Crystal & Symmetry & System & Theory & Remark & Result \\
\hline
ordered Hf$_{0.5}$Zr$_{0.5}$O$_2$ & No. 166 & - & PBE & - & V/N 11.0 Å³/atom \\
scandium nickel carbide Sc$_3$NiC$_4$ & No. 71 & - & PET-OMat-S (machine-learned potential) & - & E$_f$ -0.49 eV/atom \\
gallium aluminum nitride Ga$_2$AlN$_3$ & No. 156 & ordered, space group P3m1, 17% unlike pairs & r2SCAN+rVV10 & doubtful: it includes the strain energy of another functional's geometry & energy measured from that of the P3m1 ordering with an unlike-pair fraction of 33% -0.683 meV atom⁻¹ \\
CoZrP2 & P4/nmm & - & PBE & - & bulk modulus B$_0$ 160 GPa \\
Mg3SeTe2 & P-6m2 & - & PBEsol & - & harmonic average of the effective mass of holes over crystal directions 0.385 m₀ \\
BrNZn$_2$ & - & 2D sheet, in-plane strain: -2%, biaxial & LDA & - & min. optical phonon freq. at Γ (imag. as negative) 71.36 1/cm \\
HgSeTe$_2$Zn$_2$ & No. 156 & under biaxial strain of -2.4% in the (0001) plane & PET-OMat-S (machine-learned potential) & without LO-TO splitting & highest optical phonon frequency at Γ 204 1/cm \\
ordered InAs$_{0.5}$Sb$_{0.5}$ & No. 25 & - & LDA+SOC & - & E$_f$ 0.02 eV/atom \\